Computed values

| Crystal | Case | Functional | Remark | Result |
|---|---|---|---|---|
| Zn-doped wurtzite BeO with Zn on 50% of cation sites | zero stress, one Be24Zn24O48 special quasirandom structure (SQS), single-domain | r²SCAN | not checked against measurements | piezoelectric modulus e33 1.08 C m⁻²; piezoelectric modulus e31 -0.42 C m⁻²; piezoelectric modulus e15 -0.25 C m⁻²; piezoelectric stress constant e31,f of a clamped thin film -0.83 C m⁻² |
| polar orthorhombic (Pca21) HfO2 with Sr on 3.12% of the cation sites and compensating vacancies on 1.56% of the O sites | (001) film at +3% biaxial strain, one quasi-random Hf31SrO63 cell, single domain, axis 1 the long one and 3 along the polarization as counted from fluorite | r²SCAN+rVV10 | not checked against measurements | piezoelectric modulus e33 -2.78 C m⁻²; piezoelectric modulus e31 -4.68 C m⁻²; piezoelectric modulus e32 -2.64 C m⁻²; piezoelectric modulus e15 -0.88 C m⁻²; piezoelectric modulus e24 0.15 C m⁻² |
| wurtzite Al0.75Sc0.25N with Si on 6.25% of the cation sites and compensating vacancies on 2.08% of the cation sites | (0001) film at -3% biaxial strain, one quasi-random Al32Sc12Si3N48 cell, single domain | r²SCAN | not checked against measurements | piezoelectric modulus e33 1.35 C m⁻²; piezoelectric modulus e31 -0.71 C m⁻²; piezoelectric modulus e15 -0.52 C m⁻²; piezoelectric stress constant e31,f of a clamped thin film -1.24 C m⁻² |
| Gd-doped wurtzite AlN with Gd on 8.33% of cation sites | zero stress, one Al44Gd4N48 special quasirandom structure (SQS), single-domain | HSE06 | not checked against measurements | piezoelectric modulus e33 1.64 C m⁻²; piezoelectric modulus e31 -0.64 C m⁻²; piezoelectric modulus e15 -0.34 C m⁻²; piezoelectric stress constant e31,f of a clamped thin film -1.21 C m⁻² |
| w-AlN with 18.8% Zr and 6.25% compensating vacancies on the cation sublattice | zero stress, one Al36Zr9N48 special quasirandom structure (SQS), single-domain | LDA | not checked against measurements | piezoelectric modulus e33 2.20 C m⁻²; piezoelectric modulus e31 -0.61 C m⁻²; piezoelectric modulus e15 -0.33 C m⁻²; piezoelectric stress constant e31,f of a clamped thin film -1.71 C m⁻² |
| polar orthorhombic (Pca21) Hf0.5Zr0.5O2 with Ca on 3.12% of the cation sites and compensating vacancies on 1.56% of the O sites | (001) film at +2% biaxial strain, one quasi-random Zr16Hf15CaO63 cell, single domain, axis 1 the long one and 3 along the polarization as counted from fluorite | r²SCAN+rVV10 | not checked against measurements | piezoelectric modulus e33 -1.99 C m⁻²; piezoelectric modulus e31 -2.67 C m⁻²; piezoelectric modulus e32 -1.92 C m⁻²; piezoelectric modulus e15 -0.50 C m⁻²; piezoelectric modulus e24 0.46 C m⁻² |
| Yb-doped polar orthorhombic ZrO2 (Pca2₁) with Yb on 18.8% of cation sites and charge-compensating vacancies on 4.69% of O sites | zero external stress, one Zr26Yb6O61 SQS supercell, one domain, index 1 for the long axis and 3 for the polar axis, pointing along P relative to fluorite | r²SCAN+rVV10 | not checked against measurements; the polar phase is strongly distorted; functionals disagree widely | piezoelectric modulus e33 -0.09 C m⁻² |
| Ca-doped wurtzite ZnO with Ca on 41.7% of cation sites | zero stress, one Zn28Ca20O48 special quasirandom structure (SQS), single-domain | HSE06 | not checked against measurements | piezoelectric modulus e33 1.98 C m⁻²; piezoelectric modulus e31 -0.57 C m⁻²; piezoelectric modulus e15 -0.33 C m⁻²; piezoelectric stress constant e31,f of a clamped thin film -2.44 C m⁻² |